| Formula | Symmetry | Method | Result |
|---|---|---|---|
| In(NH3)F3 | No. 39 | r²SCAN+rVV10 | n(In 5s) per atom summed over filled states 0.5; normalized first moment of the occupied In 5s projected density of states about the VBM -4.35 eV; n(In 5p) per atom summed over filled states 0.6; normalized first moment of the occupied In 5p projected density of states about the VBM -2.56 eV; n(N 2p) per atom summed over filled states 4.3; normalized first moment of the occupied N 2p projected density of states about the VBM -3.67 eV |
| intermetallic Zr4Rh7Ga6 | No. 229 | r²SCAN | n(Zr 4d) per atom summed over filled states 2.8; zirconium 4d band centre (filled states only, Fermi level at zero) -2.65 eV; n(Rh 4d) per atom summed over filled states 8.3; rhodium 4d band centre (filled states only, Fermi level at zero) -2.73 eV; n(Ga 4s) per atom summed over filled states 1.1; gallium 4s band centre (filled states only, Fermi level at zero) -6.94 eV |
| potassium lithium zirconium sulfide (K3LiZr3S8) | No. 166 | r²SCAN | n(K 3p) per atom summed over filled states 6.0; normalized first moment of the occupied K 3p projected density of states about the VBM -13.67 eV; n(Zr 4d) per atom summed over filled states 2.6; n(S 3p) per atom summed over filled states 4.9; normalized first moment of the occupied S 3p projected density of states about the VBM -2.20 eV |
| gallium aluminum oxide (GaAlO3) | No. 33 | r²SCAN | n(Ga 4s) per atom summed over filled states 0.5; normalized first moment of the occupied Ga 4s projected density of states about the VBM -5.73 eV; n(Ga 4p) per atom summed over filled states 0.7; normalized first moment of the occupied Ga 4p projected density of states about the VBM -3.57 eV; n(Al 3p) per atom summed over filled states 0.6; normalized first moment of the occupied Al 3p projected density of states about the VBM -3.84 eV |
| YAl6Si18O2N30 | No. 1 | r²SCAN | n(Y 4d) per atom summed over filled states 1.3; normalized first moment of the occupied Y 4d projected density of states about the VBM -3.36 eV; n(Al 3p) per atom summed over filled states 0.8; normalized first moment of the occupied Al 3p projected density of states about the VBM -3.99 eV; n(Si 3p) per atom summed over filled states 1.1; normalized first moment of the occupied Si 3p projected density of states about the VBM -5.17 eV |
| scandium zirconium sulfide (Sc3Zr2S8) | No. 12 | r²SCAN | n(Sc 3d) per atom summed over filled states 1.6; n(Zr 4d) per atom summed over filled states 2.6; n(S 3p) per atom summed over filled states 4.7; sulfur 3p band centre (filled states only, Fermi level at zero) -3.77 eV |
| KTeO2F | No. 14 | r²SCAN | n(O 2p) per atom summed over filled states 5.0; normalized first moment of the occupied O 2p projected density of states about the VBM -1.97 eV; n(F 2p) per atom summed over filled states 5.7; normalized first moment of the occupied F 2p projected density of states about the VBM -3.13 eV |
| intermetallic LaPdZn2Ga | No. 44 | r²SCAN | n(La 5d) per atom summed over filled states 2.3; lanthanum 5d band centre (filled states only, Fermi level at zero) -2.22 eV; n(La 4f) per atom summed over filled states 0.2; lanthanum 4f band centre (filled states only, Fermi level at zero) -1.71 eV; n(Pd 4d) per atom summed over filled states 9.4; palladium 4d band centre (filled states only, Fermi level at zero) -3.16 eV |
| BaCuTe2O7 | Ama2 | r²SCAN | n(Te 5p) per atom summed over filled states 1.6; normalized first moment of the occupied Te 5p projected density of states about the VBM -5.42 eV; n(O 2p) per atom summed over filled states 5.1; normalized first moment of the occupied O 2p projected density of states about the VBM -3.14 eV |
| C11H14OS | P-1 | r²SCAN+rVV10 | n(C 2p) per atom summed over filled states 2.9; normalized first moment of the occupied C 2p projected density of states about the VBM -5.33 eV; n(H 1s) per atom summed over filled states 0.7; normalized first moment of the occupied H 1s projected density of states about the VBM -5.77 eV; n(O 2p) per atom summed over filled states 4.6; normalized first moment of the occupied O 2p projected density of states about the VBM -4.07 eV |
| strontium nickel ruthenium oxide (SrNiRu2O8) | No. 12 | r²SCAN+U | n(Ni 3d) per atom summed over filled states 8.2; normalized first moment of the occupied Ni 3d projected density of states about the VBM -3.64 eV; n(Ru 4d) per atom summed over filled states 5.4; normalized first moment of the occupied Ru 4d projected density of states about the VBM -5.81 eV; n(O 2p) per atom summed over filled states 4.8; normalized first moment of the occupied O 2p projected density of states about the VBM -4.20 eV |
| magnesium nickel silicide (MgNi2Si) | No. 62 | r²SCAN | n(Ni 3d) per atom summed over filled states 9.0; nickel 3d band centre (filled states only, Fermi level at zero) -1.99 eV; n(Si 3p) per atom summed over filled states 3.5; silicon 3p band centre (filled states only, Fermi level at zero) -4.09 eV |
| intermetallic Sc4Pd2CuGa | No. 166 | r²SCAN | n(Ga 4s) per atom summed over filled states 1.3; gallium 4s band centre (filled states only, Fermi level at zero) -6.55 eV; n(Ga 4p) per atom summed over filled states 2.8; gallium 4p band centre (filled states only, Fermi level at zero) -2.35 eV |
| scandium zirconium antimonide (ScZrSb) | No. 139 | r²SCAN | n(Sc 3d) per atom summed over filled states 1.9; scandium 3d band centre (filled states only, Fermi level at zero) -1.66 eV; n(Zr 4d) per atom summed over filled states 3.3; zirconium 4d band centre (filled states only, Fermi level at zero) -1.59 eV; n(Sb 5s) per atom summed over filled states 1.5; antimony 5s band centre (filled states only, Fermi level at zero) -10.11 eV |
| sodium zirconium titanium fluoride (NaZr2TiF11) | No. 12 | r²SCAN+U | n(Zr 4d) per atom summed over filled states 1.5; normalized first moment of the occupied Zr 4d projected density of states about the VBM -8.46 eV; n(Ti 3d) per atom summed over filled states 2.4; normalized first moment of the occupied Ti 3d projected density of states about the VBM -1.32 eV; n(F 2p) per atom summed over filled states 5.6; normalized first moment of the occupied F 2p projected density of states about the VBM -7.34 eV |
| intermetallic InGa3Sn | No. 2 | r²SCAN | n(In 5s) per atom summed over filled states 1.3; indium 5s band centre (filled states only, Fermi level at zero) -4.63 eV; n(In 5p) per atom summed over filled states 1.6; indium 5p band centre (filled states only, Fermi level at zero) -3.64 eV; n(Ga 4s) per atom summed over filled states 1.2; gallium 4s band centre (filled states only, Fermi level at zero) -5.71 eV |